DFT (PBEsol) gives a single Al adatom on Si(111), with one H on each top Si atom (unreacted with the surface) (remark: the same calculation in r2SCAN+rVV10 missed its lab check) a single-atom adsorption strength relative to the gas-phase atom (higher = more strongly bound) of 1.37 eV.
ωB97M-V//ωB97X-D3(BJ) gives the gas-phase dissociation Sn(vinyl)3⁻ → Sn(vinyl)2 + C2H3⁻ (remark: not checked against measurements) an E_diss at 0 K of 3.12 eV.